Crystal & Theory & Remark & Single-step activation enthalpy at 298 K [kJ/mol] \\
\hline
gas-phase reaction AlH(CH3)2 → AlH(CH2) + CH4 & ωB97M-V//PBE0-D3(BJ) & this method missed its lab check on main-group barriers & 324.9 \\